## a-HfO₂ with a surface OH coverage of 6.7 per nm², reaction [C2H5S]* + HfCp(NMe2)3 → NMe2* + [C2H5S]Hf(C5H5)(NMe2)2 (HfCp(NMe2)3 = (cyclopentadienyl)tris(dimethylamido)hafnium) at a full inhibitor layer of ethanethiol (bound by EtSH + OH* → C2H5S* + H2O; 3.3 per nm²), less one molecule per cell,, 1.19 nm² cell, gas at 10 Pa
transition-state theory on ωB97M-V//r2SCAN+rVV10 results
remark: not checked against measurements; one patch of a glass that a learned potential made; the separated products may be too high; with estimated vibrations
Arrhenius activation energy for desorption of the gaseous product at 250 °C: 1.30 eV
log10(k_des/s⁻¹) of the gaseous product at 250 °C: 10.7

## Ni(tmeda)Cl₂/Si₂H₆ thermal ALD of NiSi₂ on Si-terminated NiSi₂(111), doses: 10 Pa for 2 s then 100 Pa for 10 s, with 5 s purges, tmeda: tetramethylethylenediamine
a mean-field microkinetic model on optB88-vdW//rev-vdW-DF2 (worse than guessing on published processes) results
remark: this model missed its lab check; growth from the precursor alone may be false; the model has no sink for the precursor's carbon, so any that stays limits growth; no sign that the precursor is stable; some by-products' volatility is assumed; saturation is unsure, as dense layers rebuild the surface; a dose's limit may be the assumed depth at some temperatures
top of the ALD temperature window over a 50 to 400 °C sweep: 400 °C

## amorphous InGaZnO4 of low density (4.75 g/cm³), Zn atom (bonded to 3 O at 1.84 to 1.99 Å), defect-free, quenched sample 6
DFT-r2SCAN results
remark: such values missed their lab check; a learned potential made the glass
⁶⁷Zn C_Q: 50.7 MHz
asymmetry parameter of the nuclear quadrupole interaction: 0.60

## a (111) superlattice of perovskite SrTiO3 and CaHfO3, 2 and 2 cation planes in turn, stress-free, space group R3, pseudocubic axes a ≤ b ≤ c
PBEsol on r2SCAN+rVV10 geometries results
remark: not checked against measurements
site-averaged aa component of the O Born effective charge tensor: -2.83 e
average O Born charge Z* parallel to b: -2.84 e
mean oxygen Born dynamical charge along c: -2.84 e

## Mo(CO)₆ adsorbed on dehydrated a-SiO₂ with strained, exposed Si sites and a free OH density of 1.4 nm⁻², coverage 0.69 per nm², intact
ωB97M-V//r2SCAN+rVV10 results
remark: the same calculation in r2SCAN+rVV10 missed its lab check; one small patch, and a learned potential made the glass; the surface is metastable, as it has a lower form
adsorption energy E_ads (negative = exothermic): -0.71 eV

## F_S + V_S (same atomic plane) in a free-standing 2H-MoS₂ ML
DFT-HSE06 results
remark: such values missed their lab check
ε(1+/0) − Ev: 0.77 eV
donor ionization energy (1+/0): 1.45 eV
ε(+1/0) vs. vacuum: -5.60 eV
acceptor ionization energy (0/1-): 1.93 eV
Ec − ε(0/1-): 0.30 eV
ε(0/-1) vs. vacuum: -4.45 eV

## wurtzite aluminum nitride (P6₃mc), Re dopant on an Al site (Re_Al), in its lowest form at each charge
DFT-HSE06 results
remark: not checked against measurements
thermodynamic transition level ε(+1/0) relative to the valence band maximum at a hydrostatic volumetric strain of -1.5%: 3.192 eV
thermodynamic transition level ε(+1/0) relative to the valence band maximum at a hydrostatic volumetric strain of +1.5%: 3.192 eV
(+1/0) charge transition level above the VBM at -2% biaxial strain in the (001) plane: 3.358 eV
(+1/0) charge transition level above the VBM at +2% biaxial strain in the (001) plane: 3.023 eV
CTL (+1/0) from the valence band edge at -1% strain, [100] uniaxial loading, most favourable orientation: 3.238 eV
CTL (+1/0) from the valence band edge at +1% strain, [100] uniaxial loading, most favourable orientation: 3.171 eV

## interstitial H in amorphous In-Ga-Zn oxide (In:Ga:Zn = 1:2:1), charge +1, as a hydroxyl whose O is bonded to In at 2.12 Å, In at 2.31 Å, with the next O 2.31 Å from H
DFT-r2SCAN results
remark: a learned potential made the glass; this method's wavenumbers just missed their lab check
calculated harmonic O-H stretch frequency: 3733 cm-1
bond length d(O-H): 0.967 Å
Bader charge of the hydrogen atom: 0.58 e

## clean W(110), surface W atom (bonded to 10 W, and to N of the adsorbate; 0.2 Å above the adsorbate-free surface's top heavy atom; one of 3 alike) beside intact adsorbed HfCp(NMe2)3, coverage 0.88 per nm²
r2SCAN+rVV10 results
shortest W–W bond length: 2.71 Å
max. W-W bond distance: 3.24 Å
W–N bond length to the adsorbate: 2.28 Å

## Mo lattice-matched in-plane to an Os(0001) substrate
r2SCAN+rVV10 results
remark: this method missed its lab check on wetting
film growth energy per atom for ML 1 with unstrained bulk metal as the reference (negative sign = wetting): 0.03 eV
layer 2 addition energy per atom, relative to the equilibrium bulk metal: 0.38 eV
layer 3 addition energy per atom, relative to the equilibrium bulk metal: 0.41 eV
change in surface free energy from the first ML at 0 K, with the metal chemical potential set to the bulk metal: 0.07 J/m^2
adsorption energy per atom of the first monolayer, free-atom reference (positive = exothermic): 5.96 eV
energy of the substrate-capped first monolayer relative to the uncapped overlayer, per film atom: -0.10 eV

## Cu₂O(100) with a bridging OH density of 5.6 nm⁻², as a model of the native oxide on Cu, reaction O-H* + MoCl5 → O-MoCl4* + HCl at a full inhibitor layer of butanethiol (bound by BuSH + OH* → C4H9S* + H2O; 5.6 per nm²), less one molecule per cell,, 1.43 nm² cell, gas at 10 Pa
transition-state theory on r2SCAN+rVV10 results
remark: not checked against measurements; with estimated vibrations
activation energy for reaction out of the adsorbed state from the Arrhenius equation at 400 °C: 1.12 eV
log10 of the attempt frequency for reaction from the adsorbed state in s⁻¹ at 400 °C: 13.2
log10 of the rate constant from the adsorbed state in s⁻¹ at 400 °C: 4.8
log10 of the reverse rate constant in s⁻¹ at 400 °C: 10.5
log10 γ (γ = reaction probability per collision) at 400 °C: -0.8

## bare RuAl (110) substrate, C atom (bonded to 3 H and N; one of 8 alike) of intact adsorbed Zr(NMe2)4, coverage 1.00 per nm²
RPBE ΔSCF on r2SCAN+rVV10 geometries results
remark: its lab check passed, but had no case like this
EB(C 1s) (EF = 0, calibrated to one experimental line): 285.44 eV